Simulation summary

interstitial hydrogen near the interface between Si<sub>4</sub>O<sub>5</sub>N<sub>2</sub> and Si(001), amorphous Si<sub>4</sub>O<sub>5</sub>N<sub>2</sub> layer, 0.5 Å away from interface 1, bonded to 1 silicon atom(s) when the charge is +1 and 1 when it is -1 by DFT-r2SCAN (remark: one site in one model; includes a wider rearrangement of the stack; a lower state of another sort isn't counted; the H stays a proton, with its electrons on the stack's own atoms; not converged with the cell's size; the same calculation in HSE06 missed its lab check) => U_eff (q = 0) -1.34 eV
near-interfacial O_i defect in an a-Al<sub>2</sub>O<sub>3</sub>/a-InGaZnO<sub>4</sub> stack, 1.5 Å from interface 1 in a-InGaZnO<sub>4</sub>, bonded to 1 O for q = +2 and to 1 Al + 1 Ga for q = -2 by DFT-r2SCAN (remark: one site in one model; includes a wider rearrangement of the stack; not converged with the cell's size; the same calculation in HSE06 missed its lab check) => U_eff (q = +1) 0.71 eV
O_i defect in amorphous In-Ga-Zn oxide, cation ratio In:Ga:Zn = 1:1:2, site hosting a peroxide anion at net defect charge 0, cation–O distances 1.89 and 1.97 Å (both Ga) for one atom, 2.10 Å (Zn) and 2.14 Å (In) for the other by HSE06 (relaxed in HSE06) (remark: a learned potential made the glass; not checked against measurements, and a related check on crystals missed; one site in one model; includes a lasting rearrangement of the glass) => effective correlation energy U -0.68 eV
O_i defect in amorphous In-Ga-Zn oxide, cation ratio In:Ga:Zn = 4:1:1, at a site where it rests at charge 0 as a peroxide ion, with O bonded to Ga at 1.89 Å, In at 2.26 Å, and O bonded to Zn at 1.98 Å, In at 2.21 Å, Ga at 2.21 Å by DFT-HSE06 (remark: a learned potential made the glass; not checked against measurements, and a related check on crystals missed; a single hole may be bound too weakly; one site in one model; includes a lasting rearrangement of the glass) => effective correlation energy U 0.20 eV
interstitial O near the interface of amorphous HfO2 on amorphous InGaZn4O7, 1.2 Å into the amorphous HfO2 from interface 1, bonded to 2 O at charge +2, bonded to 2 Hf + 1 Zn at charge -2 by DFT-r2SCAN (remark: one site in one model; the defect moves or rebonds away from this site; its depth differs with its charge; the same calculation in HSE06 missed its lab check) => U_eff (q = +1) -0.83 eV
single N-for-O substitution in an amorphous oxide with cation composition In:Ga:Zn = 2:3:1, in place of an O atom that had two Ga neighbors at 1.84 and 1.85 Å and one In neighbor at 2.16 Å by HISS (remark: a learned potential made the glass; not checked against measurements, and a related check on crystals missed; a single hole may be bound too weakly; one site in one model) => effective correlation energy U 1.32 eV
an N vacancy near the interface of Al2O3 on GaN(0001), 0.9 Å into the GaN from interface 2, the N face, (000-1), of GaN against Al2O3, at a site bonded to 1 Al + 3 Ga by TASK (remark: one site in one model; not converged with the cell's size; the same calculation in HSE06 missed its lab check) => U_eff (q = +2) -0.16 eV
near-interfacial H_i defect in an a-Al<sub>2</sub>O<sub>3</sub>/a-SiO<sub>2</sub> stack, d = 3.5 Å from interface 2 into a-SiO<sub>2</sub>, bonding: 1 O (q = +1), 2 Al (q = -1) by HISS (remark: one site in one model; not converged with the cell's size; its depth differs with its charge; the same calculation in HSE06 missed its lab check) => U_eff (q = 0) -2.75 eV
peroxide O-O bond arising from self-trapping of holes (net charge +2) in amorphous In-Ga-Zn-O with [In]:[Ga]:[Zn] = 10:1:1, localized within a few Å of a VBM O site, initially with d(O–Zn) = 2.08 Å and d(O–In) = 2.10, 2.11, 2.21 Å by HSE06 (relaxed in HSE06) (remark: a learned potential made the glass; not checked against measurements, and a related check on crystals missed; one site in one model) => effective correlation energy U -1.00 eV
H_i near the interfaces of HfO<sub>2</sub> with a SiO<sub>2</sub> interlayer on Si(110), 2.7 Å into the amorphous SiO2 from interface 4, the lower (110) face of Si against SiO2, bonded to 1 O at charge +1, bonded to 1 H at charge -1 by TASK (remark: one site in one model; the defect moves or rebonds away from this site; its depth differs with its charge; the same calculation in HSE06 missed its lab check) => U_eff (q = 0) 0.47 eV
an N vacancy near the interface of pseudomorphic Al0.25Ga0.75N on GaN(0001), 1.6 Å into the Al0.25Ga0.75N from interface 2, the N face, (000-1), of GaN against Al0.25Ga0.75N, at a site bonded to 1 Al + 3 Ga by TASK (remark: one site in one model; the same calculation in HSE06 missed its lab check) => U_eff (q = +2) -0.19 eV, U_eff (q = +1) 2.90 eV, U_eff (q = 0) 0.15 eV
interstitial O in amorphous In-Zn oxide (In:Zn = 1:1), at a site where it rests at charge 0 as a peroxide ion, with O bonded to Zn at 2.08 Å, In at 2.18 Å, and O bonded to Zn at 1.96 Å, In at 2.19 Å, Zn at 2.36 Å by HISS (remark: a learned potential made the glass; not checked against measurements, and a related check on crystals missed; a single hole may be bound too weakly; one site in one model) => effective correlation energy U -1.41 eV
substitutional N on the O site in amorphous In-Ga-O (In:Ga = 1:5), in place of an O atom that had two Ga neighbors at 1.87 and 1.94 Å and one In neighbor at 2.16 Å by HISS (remark: a learned potential made the glass; not checked against measurements, and a related check on crystals missed; a single hole may be bound too weakly; one site in one model; includes a lasting rearrangement of the glass) => effective correlation energy U -0.42 eV
Al<sub>2</sub>O<sub>3</sub>/Al<sub>0.25</sub>Ga<sub>0.75</sub>N(0001) interface with a nearby nitrogen vacancy, depth 4.0 Å in Al<sub>0.25</sub>Ga<sub>0.75</sub>N from interface 1 (Ga-polar (0001) Al<sub>0.25</sub>Ga<sub>0.75</sub>N/Al<sub>2</sub>O<sub>3</sub>), site with 2 Al and 2 Ga neighbours by HISS (remark: one site in one model; the same calculation in HSE06 missed its lab check) => U_eff (q = +2) 0.01 eV, U_eff (q = +1) 2.81 eV, U_eff (q = 0) 0.26 eV
Se vacancy near the interface of amorphous HfO2 on monolayer WSe2, depth 1.6 Å in the WSe<sub>2</sub> monolayer from interface 2, 3 W neighbours by TASK (remark: one site in one model; the same calculation in HSE06 missed its lab check) => U_eff (q = -1) 0.58 eV
peroxide O-O bond arising from self-trapping of holes (net charge +2) in amorphous In-Ga-Zn-O with [In]:[Ga]:[Zn] = 3:1:2, localized within a few Å of a VBM O site, initially with d(O–Ga) = 1.97 Å and d(O–Zn) = 1.97, 2.01, 2.03 Å by DD-PBE0 (remark: a learned potential made the glass; not checked against measurements, and a related check on crystals missed; a single hole may be bound too weakly; one site in one model) => effective correlation energy U -0.63 eV
N on O's site in amorphous InGaZnO4 of low density (4.75 g/cm³), at an O site originally bonded to In at 2.11 Å, In at 2.14 Å, In at 2.26 Å by DFT-HSE06 (remark: a learned potential made the glass; not checked against measurements, and a related check on crystals missed; a single hole may be bound too weakly; one site in one model) => effective correlation energy U 0.38 eV
O interstitial in amorphous In<sub>2</sub>O<sub>3</sub>, at a site where it rests at charge 0 as a peroxide ion, with O bonded to In at 2.13 Å, and O bonded to In at 2.11 Å, In at 2.17 Å by DFT-HSE06 (remark: a learned potential made the glass; not checked against measurements, and a related check on crystals missed; a single hole may be bound too weakly; one site in one model; includes a lasting rearrangement of the glass) => effective correlation energy U -0.67 eV
Si dangling bond (backed by three O) near the interface of nitrided SiO2 on Si0.75Ge0.25(110) strained to Si, depth in a-SiO<sub>2</sub> = 6.1 Å, relative to interface 1 by HISS (remark: one site in one model; the same calculation in HSE06 missed its lab check) => U_eff (q = 0) 1.96 eV
single N-for-O substitution in an amorphous oxide with cation composition In:Ga:Zn = 1:4:1, O site originally coordinated by three Ga at 1.82, 2.03 and 2.18 Å and one In at 2.34 Å by DFT-HSE06 (remark: a learned potential made the glass; not checked against measurements, and a related check on crystals missed; a single hole may be bound too weakly; one site in one model) => effective correlation energy U -0.07 eV
nitrogen substituting for oxygen in amorphous Ga<sub>2</sub>O<sub>3</sub>, Ga–O bond distances of 1.81, 1.89 and 1.90 Å at this oxygen site before the defect is introduced by DFT-r2SCAN (remark: a learned potential made the glass; not checked against measurements, and a related check on crystals missed; a single hole may be bound too weakly; one site in one model) => effective correlation energy U 0.24 eV
an O vacancy near the interface of amorphous HfO2 on amorphous InGa3Zn2O8, 2.5 Å into the amorphous InGa3Zn2O8 from interface 1, at a site bonded to 2 Ga + 1 In by TASK (remark: one site in one model; includes a wider rearrangement of the stack; not converged with the cell's size; a lower structure may be missing; the same calculation in HSE06 missed its lab check) => U_eff (q = +1) -0.69 eV
oxygen vacancy near the a-HfO<sub>2</sub>/a-In<sub>2</sub>O<sub>3</sub> interface, site with 1 Hf and 2 In neighbors in amorphous In<sub>2</sub>O<sub>3</sub>, 0.5 Å away from interface 2 by TASK (remark: one site in one model; a nearby site is lower; a lower state of another sort isn't counted; not converged with the cell's size; a lower structure may be missing; the same calculation in HSE06 missed its lab check) => U_eff (q = +1) -0.88 eV
(O<sub>2</sub>)_i in a-GaZnO (Ga:Zn = 2:1), at a site beside a void where it rests at charge 0 as a triplet O2 molecule, with O bonded to Zn at 2.34 Å, Zn at 2.48 Å, and O bonded to Zn at 2.37 Å by DFT-r2SCAN (remark: a learned potential made the glass; not checked against measurements, and a related check on crystals missed; one site in one model; includes a lasting rearrangement of the glass) => effective correlation energy U 0.64 eV
N on O's site in amorphous In-Ga-Zn oxide (In:Ga:Zn = 5:1:3), at an O site originally bonded to Zn at 1.90 Å, Zn at 2.10 Å, In at 2.11 Å, In at 2.15 Å by HISS (remark: a learned potential made the glass; not checked against measurements, and a related check on crystals missed; a single hole may be bound too weakly; one site in one model) => effective correlation energy U 0.13 eV
self-localized holes in the peroxide configuration (q = +2) in an amorphous In-Ga-O network with 1 In to every 2 Ga, on atoms no more than a few Å from an O site at the VB top that originally had 2.02 Å, 2.08 Å and 2.12 Å bonds to In by HSE06 (relaxed in HSE06) (remark: a learned potential made the glass; not checked against measurements, and a related check on crystals missed; one site in one model) => effective correlation energy U -0.97 eV
interstitial H near Si<sub>3</sub>N<sub>4</sub> on polar Al<sub>0.25</sub>Ga<sub>0.75</sub>N faces, 1.2 Å into the Al0.25Ga0.75N from interface 1, the metal face, (0001), of Al0.25Ga0.75N against Si3N4, bonded to 1 N at charge +1, bonded to 2 Al + 1 Ga at charge -1 by DFT-HSE06 (remark: one site in one model; the H stays a proton, with its electrons on the stack's own atoms; its depth differs with its charge; this method missed its lab check) => U_eff (q = 0) -1.33 eV
O_i defect in amorphous In-Ga-Zn oxide, cation ratio In:Ga:Zn = 2:1:1, at a site where it rests at charge 0 as a peroxide ion, with O bonded to Zn at 2.06 Å, In at 2.18 Å, In at 2.40 Å, and O bonded to In at 2.16 Å, In at 2.19 Å, Zn at 2.28 Å by HSE06 (relaxed in HSE06) (remark: a learned potential made the glass; not checked against measurements, and a related check on crystals missed; one site in one model) => effective correlation energy U -0.61 eV
C interstitial at SiO<sub>2</sub>/4H-SiC interfaces on the two polar faces, d = 0.5 Å on the 4H-SiC side of interface 1 with SiO<sub>2</sub>, Si face (0001), bonding 2C+1Si (q = +2), 1C+3Si (q = -2) by TASK (remark: one site in one model; the same calculation in HSE06 missed its lab check) => U_eff (q = +1) 0.17 eV
single oxygen vacancy near the interface between (100)-oriented orthorhombic Hf<sub>0.5</sub>Zr<sub>0.5</sub>O<sub>2</sub> and the amorphous SiO<sub>2</sub> beneath it, in orthorhombic Hf<sub>0.5</sub>Zr<sub>0.5</sub>O<sub>2</sub>, 1.8 Å from interface 2, at a mixed 1Hf/2Zr coordinated site by TASK (remark: one site in one model; the same calculation in HSE06 missed its lab check) => U_eff (q = 0) 0.99 eV, U_eff (q = -1) -0.21 eV
V_O near the Si<sub>2</sub>N<sub>2</sub>O/Si(001) interface, 2.8 Å from interface 2 in a-Si<sub>2</sub>N<sub>2</sub>O, coordinated by 2 Si by TASK (remark: one site in one model; the same calculation in HSE06 missed its lab check) => U_eff (q = +1) -1.12 eV
unsaturated As bond with As, Ga and In back-bonds, one each, near the interface of Al<sub>2</sub>O<sub>3</sub> on As-terminated In<sub>0.5</sub>Ga<sub>0.5</sub>As(001), 0.9 Å deep in In<sub>0.5</sub>Ga<sub>0.5</sub>As, interface 1, top As-terminated In<sub>0.5</sub>Ga<sub>0.5</sub>As(001)/Al<sub>2</sub>O<sub>3</sub> interface by DFT-r2SCAN (remark: one site in one model; a lower electronic state wasn't relaxed; the carrier is trapped on other atoms nearby; the same calculation in HSE06 failed its lab check on Si and SiC) => U_eff (q = 0) 0.37 eV